DFT results

tBuOH adsorbed on fluorinated monoclinic HfO2(-111), with 18.3 F per nm², coverage 0.76 per nm², intact | r2SCAN+rVV10 (remark: the surface is metastable, as it has a lower form; a bond of the surface opens) | minimum O-Hf distance between adsorbate O and surface Hf 2.23 Å | shortest donor-H-to-acceptor distance in O-H···F hydrogen bonds from the adsorbate 1.59 Å | largest-magnitude change in C-O bond length on adsorption (signed) 0.080 Å | largest-magnitude change in O-H bond length on adsorption (signed) 0.020 Å | largest Δd(C-C) on adsorption -0.010 Å
layered hexagonal (held flat) Al0.67Sc0.33N with B on 8.33% of the cation sites, clamped to the wurtzite phase's (0001) plane at +2% biaxial strain, one quasi-random Al28Sc16B4N48 cell | r2SCAN+rVV10 (remark: not checked against measurements) | a-axis lattice constant 3.310 Å | lattice parameter c 4.496 Å